[r²SCAN's bands fitted to HSE06's (with spin-orbit coupling)] ordered RbIn0.5Al0.5Sn2 in P21, temperature: 900, bands: hse06, carriers: electrons, doping: 19: band gap of the bands used, in HSE06 with spin-orbit coupling = 0.65 eV
[r²SCAN's bands fitted to HSE06's (with spin-orbit coupling)] SbSe in Cmce, temperature: 600, bands: hse06, carriers: electrons, doping: 19: band gap of the bands used, in HSE06 with spin-orbit coupling = 0.44 eV
[r²SCAN's bands fitted to HSE06's (with spin-orbit coupling)] ThIrSb in F-43m, temperature: 900, bands: hse06, carriers: holes, doping: 19: band gap of the bands used, in HSE06 with spin-orbit coupling = 0.92 eV
[r²SCAN's bands fitted to HSE06's (with spin-orbit coupling)] Te8S in C2, temperature: 900, bands: hse06, carriers: electrons, doping: 19: band gap of the bands used, in HSE06 with spin-orbit coupling = 1.10 eV
[r²SCAN's bands fitted to HSE06's (with spin-orbit coupling)] CdTe2 in Pbca, temperature: 600, bands: hse06, carriers: holes, doping: 19: band gap of the bands used, in HSE06 with spin-orbit coupling = 0.94 eV
[r²SCAN's bands fitted to HSE06's (with spin-orbit coupling)] ordered In2Ga2Ge0.5Si0.5Te4 in P-4, temperature: 600, bands: hse06, carriers: electrons, doping: 19: band gap of the bands used, in HSE06 with spin-orbit coupling = 1.36 eV
[r²SCAN's bands fitted to HSE06's (with spin-orbit coupling)] La3Au3Bi4 in I-43d, temperature: 900, bands: hse06, carriers: holes, doping: 19: band gap of the bands used, in HSE06 with spin-orbit coupling = 0.47 eV
[r²SCAN's bands fitted to HSE06's (with spin-orbit coupling)] ScSiTe3 in R-3, temperature: 900, bands: hse06, carriers: electrons, doping: 19: band gap of the bands used, in HSE06 with spin-orbit coupling = 1.05 eV
[r²SCAN's bands fitted to HSE06's (with spin-orbit coupling)] Ag2ZnGeTe4 in Pc: band gap of the bands used, in HSE06 with spin-orbit coupling = 0.96 eV
[r²SCAN's bands fitted to HSE06's (with spin-orbit coupling)] Y3Au3BiSb3 in R3c, temperature: 300, bands: hse06, carriers: holes, doping: 19: band gap of the bands used, in HSE06 with spin-orbit coupling = 0.75 eV
[r²SCAN's bands fitted to HSE06's (with spin-orbit coupling)] Cs4NbInP4 in P21212, temperature: 900, bands: hse06, carriers: holes, doping: 19: band gap of the bands used, in HSE06 with spin-orbit coupling = 1.69 eV
[r²SCAN's bands fitted to HSE06's (with spin-orbit coupling)] ordered Cd0.125Zn0.875Se in F-43m: band gap of the bands used, in HSE06 with spin-orbit coupling = 2.10 eV
[r²SCAN's bands fitted to HSE06's (with spin-orbit coupling)] Ag2AuGe5P6 in I-42m, temperature: 900, bands: hse06, carriers: electrons, doping: 19: band gap of the bands used, in HSE06 with spin-orbit coupling = 0.83 eV
[r²SCAN's bands fitted to HSE06's (with spin-orbit coupling)] ordered Mg0.5Cd0.5Sb2 in F222, temperature: 600, bands: hse06, carriers: electrons, doping: 19: band gap of the bands used, in HSE06 with spin-orbit coupling = 0.94 eV
[r²SCAN's bands fitted to HSE06's (with spin-orbit coupling)] La3Ag3Bi4 in I-43d, temperature: 900, bands: hse06, carriers: holes, doping: 19: band gap of the bands used, in HSE06 with spin-orbit coupling = 0.47 eV
[r²SCAN's bands fitted to HSE06's (with spin-orbit coupling)] PbCuScS3 in Cmcm, temperature: 900, bands: hse06, carriers: electrons, doping: 19: band gap of the bands used, in HSE06 with spin-orbit coupling = 1.75 eV
[r²SCAN's bands fitted to HSE06's (with spin-orbit coupling)] ordered Ag3Sn4.5Ge0.5P6 in I-4, temperature: 900, bands: hse06, carriers: electrons, doping: 19: band gap of the bands used, in HSE06 with spin-orbit coupling = 0.80 eV
[r²SCAN's bands fitted to HSE06's (with spin-orbit coupling)] ordered RbIn0.5Ga0.5Te2 in I-42m, temperature: 600, bands: hse06, carriers: electrons, doping: 19: band gap of the bands used, in HSE06 with spin-orbit coupling = 1.41 eV
[r²SCAN's bands fitted to HSE06's (with spin-orbit coupling)] SnGe4Te5 in R3m, temperature: 600, bands: hse06, carriers: electrons, doping: 19: band gap of the bands used, in HSE06 with spin-orbit coupling = 0.38 eV
[r²SCAN's bands fitted to HSE06's (with spin-orbit coupling)] ordered MoTe1.5Se0.5 in P63/mmc, temperature: 900, bands: hse06, carriers: electrons, doping: 19: band gap of the bands used, in HSE06 with spin-orbit coupling = 1.16 eV
[r²SCAN's bands fitted to HSE06's (with spin-orbit coupling)] Tl2ZnSiTe4 in I-42m, temperature: 600, bands: hse06, carriers: electrons, doping: 19: band gap of the bands used, in HSE06 with spin-orbit coupling = 0.66 eV
[r²SCAN's bands fitted to HSE06's (with spin-orbit coupling)] Cu3Hg2Ga3Si4Te16 in P-4, temperature: 600, bands: hse06, carriers: electrons, doping: 19: band gap of the bands used, in HSE06 with spin-orbit coupling = 1.28 eV
[r²SCAN's bands fitted to HSE06's (with spin-orbit coupling)] copper tantalum telluride in Fmm2: band gap of the bands used, in HSE06 with spin-orbit coupling = 1.50 eV
[r²SCAN's bands fitted to HSE06's (with spin-orbit coupling)] Ge3O3N2 in Cmc21, temperature: 300, bands: hse06, carriers: electrons, doping: 19: band gap of the bands used, in HSE06 with spin-orbit coupling = 4.28 eV